Computed values

At the r2SCAN + SOC level, rhombohedral Sn3As2Te2S4 (R-3m) shows a spin-splitting energy ΔE (VB) of 0.00 meV, a spin-splitting parameter α of the valence band of 0.00 eV Å, a spin splitting ΔCB of 0.00 meV and a conduction-band spin-splitting constant α of 0.00 eV Å.
According to r²SCAN, orthorhombic Rh5ZnGa6 (Immm) has a Zn-site Vzz of 8.63 ×10²¹ V/m², a (Vxx − Vyy)/Vzz at the Zn site of 0.67, an absolute value of the nuclear quadrupole coupling constant of zinc of 25.5 MHz and a highest ν_NQR(Zn) of 7.12 MHz.